First-principles data

* LaNbS4 (I4/mcm): r²SCAN+rVV10 formation energy -1.5 eV/atom
* BiGaTiS5 (P3): r²SCAN+rVV10 formation energy -0.9 eV/atom
* GaSb3O6 (P-1): r²SCAN+rVV10 formation energy -1.5 eV/atom
* BaCu3Ga5 (P4/mbm): r2SCAN formation energy -0.2 eV/atom
* RbSbO3 (P-31c): r2SCAN formation energy -1.7 eV/atom
* CoRhBi2 (P-3m1): r²SCAN+rVV10 formation energy 0.1 eV/atom
* PrEuTiO4 (P-1): r²SCAN+U formation energy -3.3 eV/atom
* SrLa2CuO5 (C2/m): r2SCAN formation energy -2.8 eV/atom
* MgGe2Se5 (C2221): r²SCAN+rVV10 formation energy -0.6 eV/atom
* NaSc3Ti5V6N15 (C2): r2SCAN formation energy -1.6 eV/atom
* Be4AlO4N (P3m1): r2SCAN formation energy -2.6 eV/atom
* Au2CSe (P1): r²SCAN+rVV10 formation energy 0.0 eV/atom
* Y2ZnRuO6 (P21/m): r2SCAN formation energy -2.6 eV/atom
* La2HfO4 (I4/mmm): r2SCAN formation energy -3.4 eV/atom
* ZnInPTe (Pmn21): r²SCANh formation energy -0.5 eV/atom
* tau-MnAl (P4/mmm): r2SCAN formation energy -0.3 eV/atom [measured: MnAl (phase not stated): formation enthalpy = -43.4 kJ/mol, or -0.225 eV/atom]